Computed values

Q: What does DFT-PBEsol give for Mg3SbAsP4 in No. 215?
A: The density is 3.046 g cm⁻³, the average nearest-neighbor distance is 2.551 Å, the unit-cell parameter a is 5.986 Å, the mean nearest-neighbour (NN) distance of antimony for a coordination number of 4 is 2.667 Å and the mean nearest-neighbour (NN) distance of arsenic for a coordination number of 4 is 2.517 Å.

Task: estimate the r²SCAN+rVV10 result for AlN in No. 187.
Answer: density 2.889 g cm⁻³, average nearest-neighbor distance 1.806 Å and mean nearest-neighbour (NN) distance of aluminum for a coordination number of 3 1.806 Å
In experiments on AlN (hexagonal, P63mc), the density is 3.25 g/cm³ (293 K).

Q: What does DFT-PBE give for Mg2Zn3CdSSe5 in No. 156?
A: The density is 4.329 g cm⁻³, the average nearest-neighbor distance is 2.516 Å, the unit-cell parameter a is 4.123 Å, the unit cell dimension c is 20.43 Å, the mean nearest-neighbour (NN) distance of zinc for a coordination number of 4 is 2.495 Å and the mean nearest-neighbour (NN) distance of cadmium for a coordination number of 4 is 2.609 Å.

Task: estimate the DFT-r2SCAN result for CsKGe2I6 in No. 160.
Answer: density 4.026 g cm⁻³, average nearest-neighbor distance 2.990 Å, unit-cell parameter a 8.366 Å, unit cell dimension c 22.02 Å, mean nearest-neighbour (NN) distance of cesium for a coordination number of 12 4.293 Å and mean nearest-neighbour (NN) distance of potassium for a coordination number of 12 4.325 Å

Q: What does DFT-PBE give for Cd5HgS3TeSe2 in No. 6?
A: The density is 5.454 g cm⁻³, the average nearest-neighbor distance is 2.616 Å, the unit-cell parameter a is 7.522 Å, the cell parameter along the b axis is 4.352 Å, the unit cell dimension c is 10.64 Å and the cell angle beta (conventional cell) is 90.19 °.

Task: estimate the DFT-PBEsol result for ordered Al0.5In0.5N in No. 115.
Answer: density 5.521 g cm⁻³, average nearest-neighbor distance 1.975 Å, mean nearest-neighbour (NN) distance of indium for a coordination number of 4 2.140 Å and mean nearest-neighbour (NN) distance of aluminum for a coordination number of 4 1.920 Å

Q: What does DFT-r2SCAN give for MgZn5Al4N8 in C2?
A: The density is 4.185 g cm⁻³, the average nearest-neighbor distance is 1.914 Å, the unit-cell parameter a is 13.09 Å, the cell parameter along the b axis is 6.466 Å, the unit cell dimension c is 5.393 Å and the cell angle beta (conventional cell) is 96.82 °.

Task: estimate the DFT-PBEsol result for Al2InGa3P6 in No. 8.
Answer: density 3.713 g cm⁻³, average nearest-neighbor distance 2.368 Å, unit-cell parameter a 12.94 Å, cell parameter along the b axis 3.900 Å, unit cell dimension c 11.05 Å and cell angle beta (conventional cell) 115.2 °

Q: What does DFT-PBEsol give for In3Ga3Sb2As4 in No. 8?
A: The density is 5.547 g cm⁻³, the average nearest-neighbor distance is 2.540 Å, the unit-cell parameter a is 7.368 Å, the cell parameter along the b axis is 12.78 Å, the unit cell dimension c is 7.397 Å and the cell angle beta (conventional cell) is 109.4 °.

Q: What does DFT-PBE give for SnGeSi2O8 in C2?
A: The density is 3.195 g cm⁻³, the average nearest-neighbor distance is 1.674 Å, the unit-cell parameter a is 7.291 Å, the cell parameter along the b axis is 7.273 Å, the unit cell dimension c is 7.360 Å and the cell angle beta (conventional cell) is 90.03 °.

Task: estimate the DFT (LDA) result for Sr4ZrTiMn2O12 in No. 139 (remark: not the ground state).
Answer: density 5.665 g cm⁻³, average nearest-neighbor distance 2.039 Å, unit-cell parameter a 5.498 Å, unit cell dimension c 15.35 Å, mean nearest-neighbour (NN) distance of titanium for a coordination number of 6 1.911 Å and mean nearest-neighbour (NN) distance of zirconium for a coordination number of 6 2.021 Å

Task: estimate the PBE+D3(BJ) result for CdI2-type MgCl2.
Answer: density 2.389 g cm⁻³, average nearest-neighbor distance 2.500 Å and mean nearest-neighbour (NN) distance of chlorine for a coordination number of 3 2.500 Å
As measured, MgCl2 (R-3m) has a density of 2.4 g/cm³.

Q: What does DFT (LDA) give for MgP2O6 in No. 12?
A: The density is 3.126 g cm⁻³, the average nearest-neighbor distance is 1.581 Å, the unit-cell parameter a is 9.516 Å, the cell parameter along the b axis is 3.482 Å, the unit cell dimension c is 5.962 Å and the cell angle beta (conventional cell) is 101.4 °.
When MgP2O6 (amorphous) is measured, the density is 2.43 g/cm³ (melt-quenched glass).

Task: estimate the DFT-PBEsol result for K3RbTa4O12 in C2.
Answer: density 5.842 g cm⁻³, average nearest-neighbor distance 2.067 Å, unit-cell parameter a 9.616 Å, cell parameter along the b axis 8.452 Å, unit cell dimension c 7.858 Å and cell angle beta (conventional cell) 95.38 °

Q: What does DFT-PBEsol give for Ag6AlIn5O12 in P-31m?
A: The density is 7.131 g cm⁻³, the average nearest-neighbor distance is 2.056 Å, the unit-cell parameter a is 5.569 Å, the unit cell dimension c is 12.49 Å, the mean nearest-neighbour (NN) distance of indium for a coordination number of 6 is 2.177 Å and the mean nearest-neighbour (NN) distance of aluminum for a coordination number of 6 is 1.958 Å.

Task: estimate the DFT-PBEsol result for Mg2CdZn3O6 in No. 8.
Answer: density 5.045 g cm⁻³, average nearest-neighbor distance 1.979 Å, unit-cell parameter a 5.678 Å, cell parameter along the b axis 9.861 Å, unit cell dimension c 5.651 Å and cell angle beta (conventional cell) 109.5 °

Task: estimate the DFT-PBEsol result for Sc4InGa3N8 in P2/m.
Answer: density 5.879 g cm⁻³, average nearest-neighbor distance 2.120 Å, unit-cell parameter a 5.462 Å, cell parameter along the b axis 3.108 Å, unit cell dimension c 10.39 Å and cell angle beta (conventional cell) 99.52 °

Task: estimate the DFT-PBEsol result for HfZrSi2O8 in No. 82.
Answer: density 6.462 g cm⁻³, average nearest-neighbor distance 1.737 Å, unit-cell parameter a 4.727 Å, unit cell dimension c 10.44 Å and mean nearest-neighbour (NN) distance of silicon for a coordination number of 4 1.658 Å

Task: estimate the DFT-PBEsol result for ordered Sn0.125Si0.375Ge0.5 in No. 215.
Answer: density 4.481 g cm⁻³, average nearest-neighbor distance 2.441 Å, unit-cell parameter a 5.676 Å, mean nearest-neighbour (NN) distance of silicon for a coordination number of 4 2.422 Å and mean nearest-neighbour (NN) distance of tin for a coordination number of 4 2.572 Å

Q: What does DFT-PBEsol give for 3C-SiC in No. 216?
A: The density is 3.227 g cm⁻³, the average nearest-neighbor distance is 1.885 Å, the mean nearest-neighbour (NN) distance of carbon for a coordination number of 4 is 1.885 Å and the mean nearest-neighbour (NN) distance of silicon for a coordination number of 4 is 1.885 Å.
As measured, it has a density of 3.21 g/cm³ (3C).

Task: estimate the r²SCAN+rVV10 result for Mg5CdPb6O12 in No. 107.
Answer: density 6.574 g cm⁻³, average nearest-neighbor distance 2.136 Å, unit-cell parameter a 5.664 Å, unit cell dimension c 26.29 Å, mean nearest-neighbour (NN) distance of cadmium for a coordination number of 4 2.154 Å and mean nearest-neighbour (NN) distance of magnesium for a coordination number of 4 2.004 Å

Q: What does DFT-PBE give for Li4Mg2Ag8ZnCd in P2/m?
A: The density is 6.749 g cm⁻³, the average nearest-neighbor distance is 2.765 Å, the unit-cell parameter a is 7.987 Å, the cell parameter along the b axis is 4.580 Å, the unit cell dimension c is 7.997 Å and the cell angle beta (conventional cell) is 110.0 °.

Task: estimate the DFT-PBE result for BaCaSn2O6 in No. 225.
Answer: density 6.044 g cm⁻³, average nearest-neighbor distance 2.233 Å, unit-cell parameter a 8.249 Å, mean nearest-neighbour (NN) distance of barium for a coordination number of 12 2.917 Å and mean nearest-neighbour (NN) distance of calcium for a coordination number of 12 2.917 Å

Q: What does DFT-PBEsol give for ZnGeFe4O8 in No. 216?
A: The density is 5.517 g cm⁻³, the average nearest-neighbor distance is 1.908 Å, the unit-cell parameter a is 8.383 Å, the mean nearest-neighbour (NN) distance of germanium for a coordination number of 4 is 1.802 Å and the mean nearest-neighbour (NN) distance of zinc for a coordination number of 4 is 1.932 Å.